Calculated properties

[RPBE] Be2Si2As3P in Pm, monoclinic, Sb at the Si position (next to 2 As and 2 P), substitution level 1/8 (remark: doubtful: it includes the strain energy of another functional's geometry): substitution energy = 1.12 eV
[r2SCAN meta-GGA] SnSi6C in P1, triclinic, Al at the Sn position, substitution level 1/4 (remark: doubtful: it includes the strain energy of another functional's geometry): substitution energy = -0.45 eV
[r2SCAN meta-GGA] C15 CuBe2, Zn at the Cu position, substitution level 1/8 (remark: doubtful: it includes the strain energy of another functional's geometry): substitution energy = 0.20 eV
[PBE+D3(BJ)] ordered In0.5Ga0.5Se in P-3m1, trigonal, Cd at the Ga position, 1-in-8 doping, with -1.2% equibiaxial strain parallel to (0001) (remark: doubtful): substitution energy = 0.86 eV
[r2SCAN meta-GGA] La2Mn3AuSi4 in C222, Zn substituting for Mn (site 3 of 3), 1 in 9 (remark: doubtful: it includes the strain energy of another functional's geometry): substitution energy = -0.01 eV
[r2SCAN meta-GGA] Fe2BaPAs in I4mm, tetragonal, Sr at the Ba position, substitution level 1/5: substitution energy = 0.23 eV
[DFT (PBEsol)] BiGaCu2 in P-6m2, hexagonal, Pb at the Bi position, substitution level 1/8: substitution energy = 0.18 eV
[MACE-MPA-0 (machine-learned potential)] Al2RhRu3Ti2 in P4/mmm, tetragonal, Mn at the Rh position, substitution level 1/4: substitution energy = 1.11 eV
[PBEsol+D3(BJ)] Ga4TeSe2S in P3m1, trigonal, P at the Se position (site 1 of 2), substitution level 1/8 (remark: doubtful: it includes the strain energy of another functional's geometry): substitution energy = 1.29 eV
[DFT (PBEsol)] ordered In0.75Ga0.25N in P3m1, trigonal, C at the N position (site 2 of 4), substitution level 1/16: substitution energy = 3.19 eV
[vdW-DF-cx] spinel Ga2MgO4 in Fd-3m, cubic, Bi at the Mg position, substitution level 1/4: substitution energy = 6.78 eV
[r2SCAN meta-GGA] bcc Rb, substitutional Cs atom, substitution level 1/32: substitution energy = 0.00 eV
[DFT-LDA] W2Ba3O9 in R-3c, rhombohedral, Pb at the Ba position, substitution level 1/6: substitution energy = 4.67 eV
[MS2] antiperovskite TlY3C in Pm-3m, cubic, In at the Tl position, substitution level 1/8 (remark: doubtful: it includes the strain energy of another functional's geometry): substitution energy = -0.12 eV
[PET-OMAD-S (machine-learned potential)] PtIrMo6 in Pm-3, cubic, Cu at the Pt position, substitution level 1/4: substitution energy = 0.91 eV
[TPSS] SnGe2SeTe2 in Cm, P substituting for Te (site 1 of 2), 1 in 8 (remark: doubtful: it includes the strain energy of another functional's geometry): substitution energy = 0.66 eV
[PET-OMat-S (machine-learned potential)] InScYN3 in P3m1, trigonal, Zr at the Sc position, substitution level 1/4: substitution energy = 0.23 eV
[r2SCAN+rVV10] WO3 in P-42_1m, tetragonal, F at the O position (next to 1 W), substitution level 1/24 (remark: doubtful: it includes the strain energy of another functional's geometry): substitution energy = -0.79 eV
[DFT (PBE)] YSc2InN4 in Pmmm, C substituting for N (next to 2 In, 2 Sc and 2 Y), 1 in 16 (remark: doubtful: it includes the strain energy of another functional's geometry): substitution energy = 3.46 eV
[DFT (PBEsol)] TaN in P6_3/mmc, hexagonal, W at the Ta position (site 1 of 2), substitution level 1/16 (remark: doubtful: it includes the strain energy of another functional's geometry): substitution energy = 1.26 eV
[DFT (PBE)] PtS in P42/mmc, P substituting for S, under -0.75% of biaxial strain in the (001) plane, 1 in 16 (remark: doubtful: it includes the strain energy of another functional's geometry): substitution energy = 0.14 eV
[TPSS] HgCaGeSb2 in P-6m2, hexagonal, Na at the Ca position, substitution level 1/6 (remark: doubtful: it includes the strain energy of another functional's geometry): substitution energy = 1.08 eV
[DFT (PBE)] TaPb2ScO6 in Amm2, orthorhombic, Bi at the Pb position, substitution level 1/6 (remark: doubtful: it includes the strain energy of another functional's geometry): substitution energy = 1.65 eV
[DFT-LDA] stishovite (SiO2), Pd at the Si position, substitution level 1/8: substitution energy = 7.87 eV
[RPBE] CaC2-II in C2/c, monoclinic, P at the C position, substitution level 1/16 (remark: doubtful: it includes the strain energy of another functional's geometry): substitution energy = 1.32 eV
[DFT (PBEsol)] SnFe2PbO6 in R3, rhombohedral, Al at the Pb position, substitution level 1/4: substitution energy = -3.07 eV
[r2SCAN meta-GGA] B1 PbTe, Ag at the Pb position, substitution level 1/16 (remark: doubtful): substitution energy = 1.53 eV
[DFT (PBEsol)] BaNa2S2 in P-3m1, Se substituting for S, 1 in 12: substitution energy = 0.16 eV
[DFT (PBEsol)] ordered Hf0.25Ti0.75O2 in Cm, monoclinic, Bi at the Ti position (site 1 of 3), substitution level 1/9: substitution energy = 7.18 eV
[MACE-MPA-0 (machine-learned potential)] α-Al2S3, Cl at the S position (site 2 of 3), substitution level 1/18: substitution energy = -0.20 eV
[SevenNet-0 (machine-learned potential)] cubic perovskite CsCdF3 in Pm-3m, Ba substituting for Cs, 1 in 8: substitution energy = -3.06 eV
[PET-MAD-S 1.6 (machine-learned potential)] ordered In0.5Al0.5Sb in P-4m2, tetragonal, Ge at the Sb position, substitution level 1/16: substitution energy = 0.70 eV